First-principles data

- CoPt3 (Pm-3m), Ti substituting for Pt, 1 in 24: HSE12s N(E) within ~0.4 eV of EF 0.487 states/eV per atom, degree of spin polarisation around EF -12.21 %, maximum local spin moment 2.675 μB
- Zr2SeTe2S (Cm): LAK (remark: doubtful: it includes the strain energy of another functional's geometry) mixing enthalpy with respect to Pm Zr2SeTe3 and Pm Zr2SeS3 -1.483 meV/atom
- NpSeO5, sheet: LDA+U E_vac − E_VBM 7.44 eV
- Ru4Ni (Immm), (001)-oriented surface, 19.6-Å-thick slab: HISS (remark: doubtful: it includes the strain energy of another functional's geometry) surface formation energy 2.81 J/m^2
- Ag8Zn2Ga, (001) film, ~12 Å thick, indexed on the ordered crystal's axes, outermost Ag replaced by Au: DFT-r2SCAN E_vac − EF 4.48 eV
- stannite Ag2CdSnS4, S-site Bi, 1 out of 16: DFT-r2SCAN (remark: doubtful) total magnetic moment per cell 0.333 μB, maximum local spin moment 0.102 μB
- Ca4BiTe2Br (I4/mmm), (100)-oriented surface, 6.3-Å-thick slab: DFT-r2SCAN E_vac − E_VBM 4.44 eV
- ZrTiTa2N4 (Pmm2): DFT-r2SCAN lattice parameter a 3.003 angstrom, length of lattice vector b 5.450 angstrom, unit-cell edge length c 5.226 angstrom
- Zr2Pd9Cu (P4/mmm), Hf substituting for Zr, 1 in 4: DFT-r2SCAN N(E) within ~0.4 eV of EF 0.589 states/eV per atom
- HfPd5Al (P4/mmm): r2SCAN+rVV10 (remark: doubtful) N(E) within ~0.4 eV of EF 0.184 states/eV per atom
- Cu6V2S4Te3Se (Cm): DFT-r2SCAN mean atomic volume 22.0 Å³ per atom
- Si2CSn (Fmm2), (100)-oriented surface, 12.8-Å-thick slab: HISS E_vac − E_VBM 5.31 eV
- PtZn2Al (P63/mmc): DFT-PBEsol N(E) within ~0.4 eV of EF 0.224 states/eV per atom
- Co2PtNi2Al5, (101) film, ~8 Å thick, indexed on the ordered crystal's axes, outermost Al replaced by Cu: DFT-r2SCAN (remark: doubtful) E_vac − EF 4.33 eV
- Si2PN (P2/m): SCAN calculated E_gap 0.29 eV
- AgTeF6 (Fm-3m), (001)-oriented surface, 8.6-Å-thick slab: DFT-HSE06 E_vac − EF 6.83 eV
- ordered Sc0.8Ga0.2N (Immm): MACE-MPA-0+D3(BJ) (machine-learned potential) heat of formation -1.71 eV per atom
- Ga4Al2P3As3 (Pm), P-site Si (site 1 of 3), 1 out of 6: DFT-PBEsol substitution energy E_sub 1.89 eV
- SrPdNiAl5 (Imm2): DFT-HSE06 N(E) within ~0.2 eV of EF 0.261 states/eV per atom
- diplatinum silicide (Pt2Si) (P31m): DFT-HSE06 N(E) within ~0.4 eV of EF 0.159 states/eV per atom
- ordered CdS0.5Te0.5 (P3m1), S-site N (site 2 of 3), 1 out of 9: PET-MAD-S 1.6 (machine-learned potential) substitution energy E_sub 3.49 eV
- BaCaZn (P4/nmm), (110)-oriented surface, 10.9-Å-thick slab: PET-OMat-S (machine-learned potential) surface formation energy 0.33 J/m^2
- Ga7AlN6P2 (P3m1): SG4 N(E) within ~0.4 eV of EF 0.065 states/eV per atom
- Ga3AlP3As (Pmm2): DFT (LDA) calculated E_gap 1.36 eV
- Na3NbSe4 (I-43m), (001)-oriented surface, 14.7-Å-thick slab: DFT-r2SCAN calculated smallest valence-to-conduction band gap at the same k-point 1.672 eV
- VTe2 (P-6m2), Sb substituting for Te (site 1 of 4), 12.5% Sb: MGGAC N(E) within ~0.4 eV of EF 0.478 states/eV per atom, degree of spin polarisation around EF 37.10 %, total magnetic moment per cell 4.806 μB, maximum local spin moment 1.743 μB
- cubic calcium fluoride, Ca-site Nb, x_Nb = 12.5%: DSH (remark: doubtful: a missing or small moment may come from starting with too little spin, or none) total magnetic moment per cell 1 μB, maximum local spin moment 0.822 μB
- Au8Sb (I4/mmm): r2SCAN+SOC (remark: doubtful: it includes the strain energy of another functional's geometry) heat of formation 0.07 eV per atom
- CaNb2Ir2 (I4/mmm), Nb-site Sc, 1 out of 10: DFT-HSE06 substitution energy E_sub -0.88 eV
- RhPt12In3 (P4/mmm), neutral Rh-on-In antisite defect (site 2 of 2), calculated in a cell of 32 atoms: OFR2 N(E) within ~0.4 eV of EF 1.020 states/eV per atom
- Ca2Sc2AlZn7 (P21), intermediate defect pair: MS-PBEl (remark: doubtful: it includes the strain energy of another functional's geometry) pair binding energy (negative = bound) 0.003 eV
- Rb4HfTe4 (I-42m), (110) surface, 15.7 Å film: N12 E_vac − E_VBM 3.81 eV